{"formula": "Cd2ZnS2Se", "sg": "P3m1", "case": "at 6 GPa", "xc": "HSE06@PBE", "calculated E_g [eV]": 1.69}